First-principles data

At the r2SCAN ΔSCF level, an O atom (neighbours Ga at 1.85 Å (which has 4 O), Zn at 1.89 Å (4 O), In at 2.10 Å (5 O)) in low-density a-InGaZnO4 (ρ = 5.53 g/cm³) (defect-free, melt-quenched sample 3) (remark: not checked against measurements; a learned potential made the glass) shows an O 1s core-level shift (CLS) from the mean O binding energy in the pristine film of -0.17 eV.